* low-cristobalite SiO2 (101) facet carrying trimethylsilyloxy groups at 2.4/nm² and OH at 2.4/nm², Br atom (bonded to Ti; one of 4 alike) of intact adsorbed TiBr4, adsorbate coverage of 0.61 per nm²: PBEsol ΔSCF on r2SCAN+rVV10 geometries (remark: its lab check passed, but had no case like this; one of several forms of this termination) Br 3d5/2 core ionization energy (relative to the vacuum level of the surface with no adsorbate, calibrated using one experimental peak) 74.10 eV